Crystal	Symmetry	Case	Functional	Remark	Result	observed
tetragonal Co$_{5}$Pt$_{3}$Ni$_{2}$	P4/mmm, tetragonal	-	EAM (force field)	-	Voigt–Reuss–Hill shear modulus 60.67 GPa; Young's modulus E in the Hill approximation 165.0 GPa; elastic stiffness c11 290.7 GPa; elastic stiffness c12 132.7 GPa; elastic stiffness c13 178.8 GPa; elastic stiffness c33 212.9 GPa	-
TiZn	Pm-3m	on the lattice of MnZn	PET-OMat-S (machine-learned potential)	-	Voigt–Reuss–Hill shear modulus 66.42 GPa; Young's modulus E in the Hill approximation 179.1 GPa; elastic stiffness c11 226.4 GPa; elastic stiffness c12 182.2 GPa; elastic stiffness c44 133.0 GPa; ν$_{H}$ 0.348	-
tetragonal MnCoNi$_{6}$	P4/mmm, tetragonal	-	PET-OMat-S (machine-learned potential)	-	Voigt–Reuss–Hill shear modulus 89.84 GPa; Young's modulus E in the Hill approximation 231.9 GPa; elastic stiffness c11 335.7 GPa; elastic stiffness c12 72.39 GPa; elastic stiffness c13 147.6 GPa; elastic stiffness c33 253.4 GPa	-
trigonal Ge$_{5}$Si$_{7}$	P3m1, trigonal	-	r2SCAN	-	Voigt–Reuss–Hill shear modulus 63.82 GPa; Young's modulus E in the Hill approximation 153.7 GPa; elastic stiffness c11 182.9 GPa; elastic stiffness c12 47.07 GPa; elastic stiffness c13 27.29 GPa	-
orthorhombic ZrPtSi$_{2}$	Pmma, orthorhombic	-	PET-OMat-S (machine-learned potential)	-	Voigt–Reuss–Hill shear modulus 56.78 GPa; Young's modulus E in the Hill approximation 148.8 GPa; highest zone-center phonon frequency of the computed cell 376.5 cm-1; ν$_{H}$ 0.310; longitudinal wave velocity of the polycrystalline aggregate 4.909 km/s; polycrystalline transverse sound velocity 2.577 km/s	-
LaLuAl2O6	P4/mmm	-	SevenNet-0 (machine-learned potential)	-	Voigt–Reuss–Hill shear modulus 108.8 GPa; Young's modulus E in the Hill approximation 275.8 GPa; elastic stiffness c11 333.2 GPa; elastic stiffness c12 135.7 GPa; elastic stiffness c13 124.3 GPa; elastic stiffness c33 347.5 GPa	-
rhombohedral LiAgSbNbO$_{6}$	R3, rhombohedral	-	SevenNet-l3i5+D3(BJ) (machine-learned potential)	-	Voigt–Reuss–Hill shear modulus 72.67 GPa; Young's modulus E in the Hill approximation 188.0 GPa; elastic stiffness c11 251.8 GPa; elastic stiffness c12 92.03 GPa; elastic stiffness c13 110.8 GPa; elastic stiffness c33 234.5 GPa	-
trigonal Cd2AsBr	P3m1	-	PET-OMat-S (machine-learned potential)	-	Voigt–Reuss–Hill shear modulus 8.91 GPa; Young's modulus E in the Hill approximation 23.42 GPa; elastic stiffness c11 53.94 GPa; elastic stiffness c12 29.82 GPa; elastic stiffness c13 7.79 GPa; elastic stiffness c33 21.36 GPa	-
wurtzite SiGe	P63mc	-	PET-OMAD-S (machine-learned potential)	-	Voigt–Reuss–Hill shear modulus 47.14 GPa; Young's modulus E in the Hill approximation 117.5 GPa; total energy with respect to the Cm structure 5.33 meV/atom	-
hexagonal PdFe$_{5}$	P$\bar{6}$m2, hexagonal	-	EAM (force field)	-	Voigt–Reuss–Hill shear modulus 37.85 GPa; Young's modulus E in the Hill approximation 102.5 GPa; elastic stiffness c11 176.5 GPa; elastic stiffness c12 118.6 GPa; elastic stiffness c13 65.39 GPa; elastic stiffness c33 206.3 GPa	-
monoclinic InGa$_{5}$Te$_{6}$	Cm, monoclinic	-	PET-MAD-S 1.6+D3(BJ) (machine-learned potential)	-	Voigt–Reuss–Hill shear modulus 15.74 GPa; Young's modulus E in the Hill approximation 38.85 GPa; ν$_{H}$ 0.234	-
wurtzite mercuric telluride	-	-	PBEsol	doubtful	Voigt–Reuss–Hill shear modulus 12.91 GPa; Young's modulus E in the Hill approximation 35.10 GPa; elastic stiffness c11 59.48 GPa; elastic stiffness c12 37.10 GPa; elastic stiffness c13 26.89 GPa; elastic stiffness c33 72.94 GPa	HgTe (F-43m): shear modulus 14.6 GPa (290 K, Hill average from single-crystal stiffnesses), Young's modulus 39.4 GPa (290 K, Hill average from single-crystal stiffnesses)